Simulation summary

## barium strontium tin oxide BaSr₂Sn₃O₉ (P4/mmm, tetragonal), (001)-plane biaxial strain: -1.5%
PBEsol results
cell volume per atom: 13 Å3/atom